Computed values

Formula	Symmetry	Theory	Result
Sr2Ir3PdGe4	P-4m2, tetragonal	DFT-r2SCAN	4p orbital population per Ge atom (occupied states) 2.9; Ge 4p-band center vs. EF (occupied states) -3.74 eV
Sr2(CN2)ICl	Cm, monoclinic	DFT-r2SCAN	C-site Vzz -4.23 ×10²¹ V/m²; ηQ(C) 0.04; I-site Vzz -6.28 ×10²¹ V/m²; ηQ(I) 0.37; magnitude of the I quadrupole coupling constant 104 MHz; I NQR frequency ν_NQR (highest line) 30.5 MHz
Y2Ni2Si	C2/c	DFT-r2SCAN	elastic tensor component C11 170 GPa; elastic tensor component C12 74.2 GPa; elastic tensor component C13 85.6 GPa; elastic tensor component C22 141 GPa; elastic tensor component C23 85.0 GPa; elastic tensor component C33 151 GPa
Ba2ZrF8	Pnma, orthorhombic	r2SCAN shifted to the HSE06 gap	long-wavelength limit of the optical refractive index n∞ 1.57; high-frequency relative permittivity 2.47; refractive index at a wavelength of 589 nm 1.58; zero-frequency electronic birefringence Δn(0) 0.016; birefringence Δn at 589 nm 0.017; Abbe coefficient 90
Pb2TiO4	Pnma, orthorhombic	DFT-r2SCAN	hole effective mass along the b axis 1.4 m₀; hole eff. mass (c direction) 1.6 m₀; mh* (∥ a) 2.8 m₀
Ba2PdGa3Al4	P-4m2, tetragonal	DFT-r2SCAN	ρλ along the worst axis 34.3 ×10⁻¹⁶ Ω m²
LaAu2Si	Cmcm, orthorhombic	DFT-r2SCAN	ρ 11.1 g/cm³
PaAs	Fm-3m	DFT-r2SCAN	6d orbital population per Pa atom (occupied states) 2.9; 5f orbital population per Pa atom (occupied states) 1.7; Pa 5f-band center vs. EF (occupied states) -1.11 eV; 4s orbital population per As atom (occupied states) 1.3; As 4s-band center vs. EF (occupied states) -11.10 eV; 4p orbital population per As atom (occupied states) 3.3
MnPd6Cu	P4/mmm, tetragonal	DFT-r2SCAN	maximum local spin magnetic moment μ_spin within a sphere 4.17 μ_B
Rh4ZnSi2	P4/mmm, tetragonal	DFT-r2SCAN	ρλ along the worst axis 11.5 ×10⁻¹⁶ Ω m²
Ni5GeP	P4/mmm, tetragonal	DFT-r2SCAN	mean Bader charge on nickel atoms 0.04 e; mean Bader charge on germanium atoms 0.15 e; mean Bader charge on phosphorus atoms -0.35 e
Hf6IrAl2	P-62m, hexagonal	DFT-r2SCAN	5d orbital population per Hf atom (occupied states) 3.0; Hf 5d-band center vs. EF (occupied states) -1.76 eV; 5d orbital population per Ir atom (occupied states) 7.9; Ir 5d-band center vs. EF (occupied states) -3.52 eV; 3p orbital population per Al atom (occupied states) 2.4; Al 3p-band center vs. EF (occupied states) -2.28 eV